Calculated properties

1. Se1 Ta3 in P4₂/nbc: r2SCAN+rVV10 magnetization M 0.00 Bohr magnetons per atom
2. Cu1 K1 Te1 in P6₃/mmc: HSE06 magnetization M 0.00 Bohr magnetons per atom
3. Ac₂O₃ (actinium sesquioxide) in P3̄m1: r2SCAN magnetization M 0.00 Bohr magnetons per atom
4. Ni7 Sn6 Zr6 in P3m1: r2SCAN magnetization M 0.00 Bohr magnetons per atom
5. Be1 Si1 Sr2 in P6₃/mmc: r2SCAN+rVV10 (remark: the magnetic order is undecided) magnetization M 0.04 Bohr magnetons per atom
6. AgIn3P2Te2 in P-4m2: HSE06+D3 magnetization M 0.00 Bohr magnetons per atom
7. Ag2 Al2 Au1 Ga4 Li3 O12 in Cmcm: r2SCAN magnetization M 0.00 Bohr magnetons per atom
8. Ga1 Li1 O3 Sr1 in Cc: r2SCAN magnetization M 0.00 Bohr magnetons per atom
9. Al2 Mg2 S2 Se1 Te2 in P3̄m1: r2SCAN+rVV10 magnetization M 0.00 Bohr magnetons per atom
10. Hf3 Hg2 Os2 in I4/mmm: r2SCAN magnetization M 0.00 Bohr magnetons per atom
11. Ge15 Ir1 O48 P1 Sn7 in P1: r2SCANh magnetization M 0.00 Bohr magnetons per atom
12. Al4 Cu1 Ge2 Na2 Pt1 in P4mm: r2SCAN magnetization M 0.00 Bohr magnetons per atom
13. perovskite ThTaN₃: r2SCAN magnetization M 0.00 Bohr magnetons per atom
14. Ge1 O6 Ta2 in C2/c: PBEsol magnetization M 0.00 Bohr magnetons per atom
15. Rb1 Sc21 Se30 in C2/m: r2SCAN magnetization M 0.00 Bohr magnetons per atom
16. I6 Li2 Th1 in P321: r2SCAN+rVV10 magnetization M 0.00 Bohr magnetons per atom
17. MgAl₂O₄ (magnesium aluminium oxide) in P2₁/m: r2SCAN magnetization M 0.00 Bohr magnetons per atom
18. N6 Nb3 Zr2 in P6₃/mcm: r2SCAN magnetization M 0.00 Bohr magnetons per atom
19. N2 Na1 Ta1 in P2/c: r2SCAN magnetization M 0.00 Bohr magnetons per atom
20. La1 Pb7 in P4/mmm: r2SCAN magnetization M 0.00 Bohr magnetons per atom
21. B1 C1 Ca1 O6 Y1 in P2/c: r2SCAN magnetization M 0.00 Bohr magnetons per atom
22. Be1 F6 Ni1 in R3̄: HSEsol magnetization M 0.00 Bohr magnetons per atom
23. Ga2 Mo1 in Cmcm: r2SCAN+rVV10 magnetization M 0.00 Bohr magnetons per atom
24. Ca2 Ni3 in R3̄m: r2SCAN (remark: the magnetic order is undecided) magnetization M 0.10 Bohr magnetons per atom